First-principles data

PBE predicts that NiCoPd (P3m1) has a density of states within about 0.2 eV of the Fermi level of 1.244 states/eV per atom, a mean Fermi velocity of 2.954 10⁵ m/s, a spin polarisation near the Fermi level of -72.51 % and a largest spin moment on one atom of 1.946 μB.
revPBE predicts that the (100) surface of Ca2Au2Pb (P4/mbm) (7.9 Å film) (remark: doubtful) has a density of states within about 0.2 eV of the Fermi level of 0.581 states/eV per atom.
PBEsol predicts that the (001) facet of CoNiSi2 (P21) (8.8 Å film) has a density of states within about 0.2 eV of the Fermi level of 0.497 states/eV per atom.
LDA gives the (100) surface of Pd2HgCoO4 (C2/m) (11.8 Å film) a density of states within about 0.2 eV of the Fermi level of 0.523 states/eV per atom.
r2SCAN gives the (110) facet of Ru2Co3Si5 (P4/mmm) (4.1 Å film) a density of states within about 0.2 eV of the Fermi level of 0.610 states/eV per atom.
PBEsol gives Ni3In2Bi2 (C2/m) a density of states within about 0.2 eV of the Fermi level of 0.526 states/eV per atom.
PBE gives the (010) facet of W2Mo (Cmmm) (4.8 Å film) a density of states within about 0.2 eV of the Fermi level of 1.937 states/eV per atom.
PBEsol gives SnGe (C2/m) a density of states within about 0.2 eV of the Fermi level of 0.461 states/eV per atom.